Calculated properties

According to TASK, tin at the arsenic position in H$_6$AsNO$_4$ [I-42d] (sublattice concentration 1/4) (remark: doubtful: the cell's symmetry or starting geometry may have kept it from a lower structure) has a largest atomic spin magnetic moment of 0.214 Bohr magnetons.